| Compound | Space group | System | Method | Remark | Result |
|---|---|---|---|---|---|
| ordered In0.25Al0.75P | P-43m | Rh replacing Al (Rh(Al)), chemically ordered alloy | DD-RSH-CAM | - | lowest stable net charge -2 e |
| adsorbate-free Al(111) | - | reaction SiH3* → SiH2* + H* (further dissociation; following SiH4 → SiH3* + H*; the grafted Si is bonded to one Al of the surface), in-plane supercell area 1.10 nm² | r²SCAN+rVV10 | other bonds change too | difference in zero-point energy between products and reactants (products minus reactants) -0.02 eV |
| amorphous multicomponent oxide with In, Ga and Zn cations in a mole ratio of 2:1:3 | - | O atom (neighbours Zn at 1.94 Å (which has 3 O), Zn at 1.97 Å (3 O), Zn at 2.01 Å (4 O), Zn at 2.06 Å (4 O); 3.24 Å from the defect) at an O vacancy (charge 0; the missing O was bonded to 2 In and 2 Zn; nearest metals In at 1.3 Å, Zn at 2.1 Å, In at 2.4 Å, Zn at 3.1 Å and Zn at 3.1 Å) | r²SCAN ΔSCF | not checked against measurements; a learned potential made the glass | O 1s core-level binding energy shift relative to the O average in the defect-free film 0.41 eV |
| BH2 adsorbed on the Rh(211) surface with 1.7 preadsorbed acetylacetonate ligands per nm² | - | 1.78 nm² cell, acac: acetylacetonate | RPBE//rev-vdW-DF2 | the same calculation in rev-vdW-DF2 missed its lab check on clean surfaces; an adsorbed state may be short-lived | E_form using BH3 gas and H2 gas as references -1.96 eV |
| alpha-Al2O3 | R-3c | Re on Al's site, net spin 0 μB at charge +4 and 1 μB at charge +3 | HSE | an unsure charge correction; such barriers missed their lab check, and real ones can be far lower | classical barrier for hole capture at charge state +3 (configuration-coordinate diagram) 0.07 eV; Marcus barrier for hole capture in charge state +3 0.07 eV |
| isolated slab with 8 metal-atom layers built from bulk P21/c Hf0.5Zr0.5O2 in the (110) orientation | - | interleaved Hf and Zr planes, top and bottom surfaces each with 3 NH3 adsorbed per 38 Å² cell | PBEsol on r²SCAN+rVV10 geometries | not checked against measurements | surface formation energy (mean of both faces, relative to the crystal and free NH3 at 0 K) 0.21 J/m^2; E − E_ref (ref.: bulk monoclinic P21/c with isolated NH3 at 0 K) 63.1 meV per cation; parent-crystal ΔE vs. bulk monoclinic (P21/c) 0.1 meV per cation; adsorption energy per NH3 relative to the bare film (negative if favorable) -0.985 eV |
| hydroxylated monoclinic HfO2(-111), with 2.3 terminal OH and 2.3 bridging OH per nm² | - | C atom (bonded to O and Co; C-O 1.16 Å, C-Co 1.73 Å) of intact adsorbed Co(CO)3(NO), coverage 0.76 per nm² | PBEsol ΔSCF on r²SCAN+rVV10 geometries | its lab check passed, but had no case like this; a bond of the surface opens; less sure, as electrons probably drifted into a level that the hole pulls down | C 1s core-level binding energy (CLBE, from the surface's pre-adsorption vacuum level, aligned to one measured peak) 291.94 eV |
| formation of SiH2N(CH3)2* and H* from SiH3N(CH3)2* on the Ni/Si-terminated NiSi(111) slab with PF3 preadsorbed at a surface density of 2.6 nm⁻² | - | slab cell with a surface area of 1.16 nm² | optB88-vdW//rev-vdW-DF2 | the same calculation in rev-vdW-DF2 missed its lab check on clean surfaces' barriers; the saddle has no imaginary mode on a rigid slab; the layer rearranges into a higher form than its reference, and a lower one may exist; it binds differently on the clean surface; the clean surface's value is doubtful | ΔE_TS relative to the clean surface (gas-phase reference for both) 0.38 eV |